DFT results

| Formula | Symmetry | Theory | Remark | Electrooptic constant r61 [pm/V] | Electrooptic constant r41 [pm/V] | Electrooptic constant r43 [pm/V] | Electrooptic constant r52 [pm/V] | Electrooptic constant r22 [pm/V] | Electrooptic constant r12 [pm/V] |
|---|---|---|---|---|---|---|---|---|---|
| MgGeF4 | C2 | r²SCAN and r²SCAN+rVV10 | signs depend on the cell's orientation | 1.40 | -1.27 | -1.13 | -0.88 | 0.73 | 0.38 |